First-principles data

Nb2BiYO8 in I-4 by SevenNet-0 (machine-learned potential) -> highest Γ-point phonon frequency of the simulation cell 748.7 cm-1, enthalpy of mixing ΔH_mix from the I41/a end members BiNbO4 and YNbO4 2.163 meV per atom
RhNiSi2 in P4mm, Ge substituting for Si (next to 4 Ni, 2 Rh and 4 Si), 1 in 16 by DFT (PBEsol) -> substitution energy 0.61 eV
Rb2PBr5 in I4mm, (100)-oriented surface, 15.4 Å thin film by hybrid DFT (HSE06) -> calculated lowest direct band-gap energy E_dir 3.359 eV
AgInS2 in Pna21, (100) surface, 7.0 Å film by vdW-DF2 (remark: doubtful: it includes the strain energy of another functional's geometry) -> specific surface energy 0.43 J/m²
NiPSe3 in R-3, sheet, 2 layers by optB88-vdW (remark: not the ground state) -> magnetic moment 0.33 Bohr magnetons per atom
TiMgN2 in R-3m, (11-20)-oriented surface, 13.5 Å thin film by r2SCAN+D3(BJ)-ATM -> specific surface energy 2.83 J/m²
Rh2Ni3 in R-3m, (0001) surface, 10.3 Å film by DFT (PBEsol) -> electron work function 5.07 eV
YCaO4 in Cm, (010)-oriented surface, 7.5 Å thin film by DFT (PBEsol) (remark: doubtful: the gap is so narrow that the bands may be crossed or inverted) -> calculated Eg 0.02 eV
W4Ta2Ti in C2/m, (001)-oriented surface, 7.1 Å thin film by DFT (PBEsol) -> electron work function 4.14 eV
NbMg2N3 in C2/c by hybrid DFT (HSE06) -> hole effective mass mh* harmonically averaged over directions 0.628 m_e
CaMg8Y3 in P3m1, neutral Y vacancy (next to 12 Mg and 4 Y), 36-atom cell by r2SCAN+rVV10 -> density of electronic states g(E) within roughly 0.4 eV on either side of the Fermi level 0.833 states/eV per atom
Ga7InSb8 in Pmm2, point defect In_Ga[0] (site 3 of 5), 32-atom simulation cell, with respect to the elemental phases by DFT (r2SCAN) (remark: doubtful: it includes the strain energy of another functional's geometry) -> energy of formation 0.11 eV
AlZr4 in I4/m, (001)-oriented surface, 6.4 Å thin film by DFT (r2SCAN) -> electron work function 3.61 eV
CdTiTeO6 in P312, neutral O vacancy, 27-atom cell, from the pure elements by DFT-LDA (remark: doubtful: it includes the strain energy of another functional's geometry) -> energy of formation 2.91 eV
AlRbS2 in Ama2, (110)-oriented surface, 7.8 Å thin film by HSE12+SOC -> calculated lowest direct band-gap energy E_dir 3.861 eV
Cu2YLa in Fm-3m, (110)-oriented surface, 12.4 Å thin film by DFT (PBEsol) -> electron work function 2.97 eV
hexagonal InGaO3 in P63/mmc, Hg substituting for In, 1 in 8 by hybrid DFT (HSE06) (remark: doubtful: it includes the strain energy of another functional's geometry) -> substitution energy 5.52 eV
CsKNH5 in Cm by DFT (PBEsol) (remark: doubtful: the cell and its end members may not have kept one structure) -> enthalpy of mixing ΔH_mix from the Cm end members Cs2NH5 and K2NH5 5.663 meV per atom
Al2CoTeO8 in Cmmm by PET-OMat-S (machine-learned potential) (remark: without LO-TO splitting) -> highest Γ-point phonon frequency 792 cm-1
UNI in P4/nmm, sheet, 1-layer slab by HISS (remark: doubtful) -> calculated Eg 2.40 eV
GaAs, point defect W_Ga, 1 out of 16 by DD-RSH-CAM -> calculated largest gap near EF 0.619 eV, calculated E_LUMO − E_HOMO 0.000 eV, net spin magnetisation per cell 1 μB, largest on-site spin moment 0.833 μB [experiment: undoped GaAs (F-43m): band gap 1.4 eV (300 K)]
TiVC in R3m, (11-20) surface, 7.5 Å film by DFT (r2SCAN) -> electron work function 3.12 eV
MgNi2As in Cmcm, (010) surface, 4.8 Å film by DFT (PBEsol) -> calculated Eg 0.00 eV
Sn2CdTe3 in I4/mmm, (100)-oriented surface, 6.6 Å thin film by DFT (PBEsol) -> density of electronic states g(E) within roughly 0.2 eV on either side of the Fermi level 0.376 states/eV per atom
SnFeMn2 in Cmcm by DFT (PBEsol) -> calculated density 9.000 g/cc, average nearest-neighbor distance 2.482 Å, lattice parameter along the a axis 5.372 Å, b-axis lattice constant 9.276 Å, cell length c 4.212 Å, avg. distance from Mn to its 12 NNs 2.636 Å
Bi2In3Sr2 in C2/m, (110)-oriented surface, 9.5 Å thin film by HSE12+SOC -> electron work function 3.17 eV
Ca3STe2 in P6_3/mmc, (10-10)-oriented surface, 3.7 Å thin film by DFT (r2SCAN) -> conduction band minimum below the vacuum level 2.77 eV
Hg5O4Br2 in Ibam, point defect v_Hg[0] (site 2 of 3), 44-atom simulation cell, with respect to the elemental phases by DFT (PBEsol) -> energy of formation 3.16 eV
Al4Cu5Co in C2/m, (010)-oriented surface, 7.9 Å thin film by DFT (r2SCAN) -> electron work function 4.74 eV
TaAu5 in P-62m by DFT (PBEsol) -> density of electronic states g(E) within roughly 0.2 eV on either side of the Fermi level 0.370 states/eV per atom, GH 52.73 GPa, VRH-averaged elastic modulus E 145.2 GPa, elastic modulus C11 295.8 GPa, elastic modulus C12 170.3 GPa, elastic modulus C13 137.5 GPa
Zn2Hg3CdTe6 in Pm, point defect Hg_i[0], 24-site supercell by rMGGAC -> calculated E_LUMO − E_HOMO 0.000 eV
CdI2-type NiO2, point defect P_O, 1 out of 18 by rVV10+U -> net spin magnetisation per cell 1 μB, largest on-site spin moment 0.922 μB